Simulation summary

DFT-HSE06 predicts that Se_int inside the layer in free-standing InSe monolayer has a thermodynamically stable charge state with the Fermi level at mid-gap of 0.00 e and an only stable charge state of 0.00 e.
DFT-HSE06 predicts that F adatom on a freestanding 1T-phase ZrS2 monolayer has a thermodynamically stable charge state with the Fermi level at mid-gap of -1 e, a stable charge state, max. of 1 e and a lowest accessible stable charge state q of -1 e.